Simulation summary

- Nb2CN (P-6m2, No. 187), (11-20) surface plane, 8.9 Å slab: PET-OMAD-S (machine-learned potential) surface energy 2.72 J/m2
- C49 TiSi2, (001) surface plane, 5.3 Å slab: r²SCAN (remark: doubtful: it includes the strain energy of another functional's geometry) surface energy 1.78 J/m2
- InAl2Sb3 (Imm2, No. 44), (010) surface plane, 6.7 Å slab: PET-OMAD-S (machine-learned potential) surface energy 0.60 J/m2
- wurtzite BN, (11-20) surface plane, 7.6 Å slab: PBEsol surface energy 2.56 J/m2
- BeZn2S2Se (P3m1, No. 156), (11-20) surface plane, 5.6 Å slab: PET-OMat-S (machine-learned potential) surface energy 0.33 J/m2
- wurtzite AlAs (P63mc, No. 186), (10-10) surface plane, 14.0 Å slab: r²SCAN+D3(BJ) (remark: doubtful: it includes the strain energy of another functional's geometry) surface energy 0.90 J/m2
- thortveitite-type Cd2As2O7, (110) surface plane, 10.9 Å slab: r²SCAN+rVV10 (remark: doubtful: it includes the strain energy of another functional's geometry) surface energy 0.70 J/m2
- HfNi2Sb (P63/mmc, No. 194), (10-10) surface plane, 3.7 Å slab: RPBE (remark: doubtful: it includes the strain energy of another functional's geometry) surface energy 2.19 J/m2